{"compound": "adsorbed gold atom on freestanding single-layer arsenene (β phase)", "method": "r2SCAN+rVV10+SOC", "remark": "such values missed their lab check", "ε(+1/0) − E_v [eV]": 0.33, "donor ionization energy (+1/0) [eV]": 1.47, "(+1/0) charge transition level relative to the vacuum level [eV]": -5.22, "acceptor ionization energy (0/-1) [eV]": 1.38, "E_c − ε(0/-1) [eV]": 0.42, "(0/-1) charge transition level relative to the vacuum level [eV]": -4.17}